Computed values

LiFeSe2 [#141]; DFT (r2SCAN); magnetic moment per atom 0.8 μB/atom
Ba3Bi2O7 [#139]; hybrid DFT (HSE06); theoretical energy gap 0.0 eV
Cr3Co7 [#12]; DFT-PBEsol; volume per atom 10 Å³ per atom
FePdNi4 [#12]; PBEsol+SOC; electronic DOS in a window of about ±0.2 eV centered on the Fermi energy 0.927 states/eV per atom; largest on-site spin moment 2.832 μB; max. abs. orbital moment on a single atom 0.049 μB
RuCoNi2 [#44]; PET-OMat-S (machine-learned potential); volume per atom 12 Å³ per atom
BaGe3O4 [P-62c]; DFT (r2SCAN); unit-cell edge length a 7.417 angstrom; lattice parameter c 5.704 angstrom; density ρ 5.123 g/cm³; mean nearest-neighbour distance 2.016 angstrom; shortest Ba–X distance (X in the first shell) 2.746 angstrom; maximum first-shell bond length around barium 2.852 angstrom
C4H10F4SiS2 [#14]; HSE06+D3; electron effective mass 1.37 m_0
calcium chloride (CaCl2) [#62]; hybrid DFT (HSE06); B0 13 GPa